Simulation summary

formula, case, functional, shortest nonbonded distance from adsorbate O to surface Co [Å]
"acetylacetone (enol) adsorbed on Co(0001), with a full layer of H in fcc hollows", 1.19 intact molecules per nm², r²SCAN+rVV10, 3.50